1. TiN (100), bare, benzaldehyde adsorbed, 1.16 nm² supercell, gas pressure 10 Pa: transition-state theory on r2SCAN+rVV10 (remark: not checked against measurements) common logarithm of the fraction of sites occupied by the intact molecule at equilibrium at 250 °C, disregarding reactions 0.0
2. amorphous SiO2 with 4.1 OH per nm², RuO4 adsorbed on a full inhibitor layer of butyl(dimethylamino)dimethylsilane (bound by SiMe2(nBu)(NMe2) + H* → SiC6H15* + C2H7N; 2.1 per nm²), 1.45 nm² cell, gas at 10 Pa: transition-state theory on optB88-vdW//r2SCAN+rVV10 (remark: not checked against measurements; one patch of a glass that a learned potential made; the slab has a lower form; with estimated vibrations) common logarithm of the fraction of sites occupied by the intact molecule at equilibrium at 250 °C, disregarding reactions -5.7